First-principles data

With r2SCAN+rVV10, we obtain for a single Si adatom on diamond(111) with one H on each top C atom a minimum adatom–H distance in the ground-state adsorption geometry of 1.96 Å, a vertical distance above the outermost atom of the clean surface, at the minimum-energy site of 1.97 Å, a net Bader charge at the lowest-energy adsorption site of -0.05 e and a magnitude of the Hirshfeld atomic spin population N↑ − N↓ of the adatom at the minimum-energy site of 1.74 μ_B.
Calculations on Si/Ru(0001) (single adatom, 1 ML H in fcc hollows) with r2SCAN+rVV10 yield an adatom–H bond length (shortest) at the lowest-barrier diffusion transition state of 1.89 Å, an adatom z coordinate at the saddle point of the easiest hop, with the clean surface's topmost atom at z = 0 of 0.98 Å, a q_Bader at the saddle point of the easiest hop of 0.71 e and a magnitude of the adatom's Hirshfeld magnetic moment (spin only) at the easiest hop's transition state of 0.00 μ_B.
With r2SCAN+rVV10, we obtain for a single Sb adatom on fully H-passivated 4H-SiC(0001), one H on every outermost Si atom an adatom–H bond length (shortest) at the lowest-barrier diffusion transition state of 1.94 Å, an adatom z coordinate at the saddle point of the easiest hop, with the clean surface's topmost atom at z = 0 of 1.79 Å, a q_Bader at the saddle point of the easiest hop of 0.04 e and a magnitude of the adatom's Hirshfeld magnetic moment (spin only) at the easiest hop's transition state of 0.94 μ_B.